DFT results

When AuAl (P21/m) (0.2 at.% excess Au, cell with β = 92°) is calculated with r²SCAN + dilute-defect thermodynamics (remark: this method missed its lab check on diffusion in compounds; a lower path may exist), the effective activation energy at 300 °C of diffusion by the Au vacancy, formation plus migration (across (100)) is 2.64 eV, the effective activation energy at 300 °C of diffusion by the Al antisite-vacancy pair, formation plus migration (across (100)) is 4.46 eV, the effective activation energy at 300 °C of diffusion by the Au antisite-vacancy pair, formation plus migration (across (100)) is 1.09 eV, the effective activation energy at 300 °C of diffusion by the divacancy, formation plus migration (across (100)) is 2.32 eV and the effective activation energy at 300 °C of diffusion by the Al interstitial, formation plus migration (across (100)) is 3.06 eV.